We ran PBEsol on the V_{Zr}^{0} defect (site 2 of 2) in Zr2GeSiO8 in I-4, No. 82 (24 atoms per supercell) and found that its average outward relaxation of the first-neighbor shell around the defect is 0.199 Å and its greatest distance moved by any host atom is 0.577 Å.
When the V_{Al}^{0} defect (6-fold site) in GaAlO3 in R3m, No. 160 (40 atoms per supercell) is calculated with PBEsol, the average outward relaxation of the first-neighbor shell around the defect is 0.247 Å and the greatest distance moved by any host atom is 0.267 Å.